Calculated properties

Calculations on the reaction Mo(CO)6 → Mo(CO)5* + CO* at a full inhibitor layer of bis(dimethylamino)dimethylsilane (bound by SiMe2(NMe2)2 → SiC4H12N* + C2H6N*; 1.3 per nm²), less one molecule per cell, on clean W(110) (1.48 nm² cell) with rev-vdW-DF2//r2SCAN+rVV10 (remark: not checked against measurements; an unconfirmed saddle) yield a transition-state energy (relative to the separated reactants) of -4.51 eV, an activation barrier (from the adsorbed state) of 0.05 eV and a shift of the transition-state energy by the inhibitor (inhibited less uninhibited surface, each at its best site) of 0.34 eV.